Computed values

At the r2SCAN meta-GGA level, LiLuAu2 in Fm-3m shows a mass per unit volume of 12.65 g cm⁻³, an E_compound − E_competing phases of 24 meV atom⁻¹, a cohesive energy (E_coh) of 3.92 eV/atom and a DOS at the Fermi level of 0.61 per eV per atom.